Simulation summary

r2SCAN+rVV10 predicts that triclinic HfZr$_2$S$_5$Te [P1] (remark: doubtful: it includes the strain energy of another functional's geometry) has a ΔE$_{mix}$ vs. R3 Hf$_3$S$_5$Te and R3 Zr$_3$S$_5$Te of 0.367 meV/atom.
r2SCAN+rVV10 gives triclinic Hf$_2$ZrS$_5$Te [P1] (remark: doubtful: it includes the strain energy of another functional's geometry) a ΔE$_{mix}$ vs. R3 Hf$_3$S$_5$Te and R3 Zr$_3$S$_5$Te of 0.369 meV/atom.